First-principles data

1. orthorhombic GaTi3 [Pmmn, #59]: WC density of states within about 0.2 eV of the Fermi level 0.929 states/eV per atom
2. MgScRhPt [F-43m]: GGA-PBEsol elastic constant C44 75.57 GPa, Poisson's ratio (Hill average) 0.373
3. ScI3, Ti_Sc in a sheet, 1 in 8: HSE ionization energy 6.69 eV
4. InGa4P2Sb3 [R3m], (11-20) surface, 8.4 Å film: r²SCAN mean distance to the nearest neighbour 2.480 Å, distance between the film's outermost nuclei 7.181 Å, shortest distance between two atoms 2.315 Å
5. Hf3Zr2CN4 [C2/m], W substituting for Zr, 1 in 6: GGA-PBEsol substitution energy 2.75 eV
6. tetragonal WTi2Si2 [P4/mbm, #127]: HSE03 density of states within about 0.4 eV of the Fermi level 0.354 states/eV per atom
7. tetragonal Ga4AgAu3Sr2 [P-4m2, #115], v_Sr^×, 30-atom cell: GGA-PBEsol density of states within about 0.4 eV of the Fermi level 0.449 states/eV per atom
8. Sn2CuLi2, (001) film, about 10 Å thick: DFT-LDA work function 3.99 eV
9. monoclinic ordered Hf0.5Zr0.25Ti0.25S2 [Pm, #6]: vdW-DF2 calculated smallest direct gap 0.732 eV
10. triclinic InSO3H [P-1, #2]: r²SCAN mean electron effective mass 0.77 m_e
11. hexagonal V5P3 [P63/mcm, #193], Te_P, 1 in 12: HSE substitution energy 3.87 eV
12. tetragonal Nb2Hf3C3N2 [I4/mmm, #139]: MACE-MPA-0 (machine-learned potential) lowest optical phonon at the zone centre (negative if imaginary) 90.64 cm⁻¹